{"formula": "SiO2(101) surface (α-cristobalite) bearing 4.9 OH/nm² as single silanols", "case": "reaction O-WF5* + AlMe3 → O-WMeF4* + AlMe2F (ligand swap with a co-reactant; following O-H* + WF6 → O-WF5* + HF; the grafted W is bonded to one O of the surface), 1.63 nm² supercell", "xc": "r2SCAN+rVV10", "ZPE(TS) − ZPE(adsorbed state) [eV]": 0.02, "ΔZPE of the transition state relative to the separated reactants [eV]": 0.09, "zero-point correction to E_ads before reaction [eV]": 0.07, "ZPE contribution to the overall reaction energy, with reactants and products both at infinite separation [eV]": 0.03}